Simulation summary

- gaseous Mo(O2CH)⁻, septet, anion of: (formato)molybdenum: B2GP-PLYP-D3(BJ)//ωB97X-D3(BJ) (remark: a ground state's spin is unsure) electronic energy of the S = 2 state relative to the S = 3 state 0.07 eV
- gaseous MnCpF⁻, septet, anion of: (cyclopentadienyl)fluoromanganese: PBE0-D3(BJ)//ωB97X-D3(BJ) (remark: a ground state's spin is unsure; the ion may have a lower form) electronic energy of the S = 2 state relative to the S = 3 state 0.02 eV